DFT results

Lu2YLa3O9 (space group P3m1, trigonal) by GGA-PBEsol → electron band mass 1.95 m_e
Al2Au2Y (space group I4/mmm, tetragonal) by PET-MAD-S 1.6 (machine-learned potential) → formation energy per atom -0.77 eV per atom
Al5Ru4Ge (space group Cmmm, orthorhombic) by LAK → mean density of states in a window of roughly ±0.2 eV centred on E_F 0.185 states/eV per atom
SnZrHf2S8 (space group P1, triclinic), at 1.5 GPa by HSE06+D3(BJ) → calculated E_gap 1.28 eV